{"formula": "cubic Ag2Sb", "sg": "#225", "xc": "WC", "density of states within about 0.2 eV of the Fermi level [states/eV per atom]": 0.388, "mean Fermi velocity [10⁵ m/s]": 8.924}
{"formula": "Al5P3BiSb", "sg": "R3m", "xc": "DFT-PBEsol", "density of states within about 0.2 eV of the Fermi level [states/eV per atom]": 0.092}
{"formula": "hexagonal ScHf3Nb2", "sg": "#189", "xc": "DFT-PBEsol", "density of states within about 0.2 eV of the Fermi level [states/eV per atom]": 1.200, "Drude plasma energy (mean over directions) [eV]": 2.748, "Drude plasma energy (in the basal plane) [eV]": 2.772, "Drude plasma energy (along c) [eV]": 2.700, "resistivity times mean free path, ρλ (mean over directions) [10⁻¹⁶ Ω m²]": 15.35, "resistivity times mean free path, ρλ (in the basal plane) [10⁻¹⁶ Ω m²]": 15.59}
{"formula": "monoclinic IrSnSe4", "sg": "#12", "case": "+1.6% biaxial (100) strain at constant perpendicular cell length", "xc": "vdW-DF3-opt2", "density of states within about 0.2 eV of the Fermi level [states/eV per atom]": 0.686}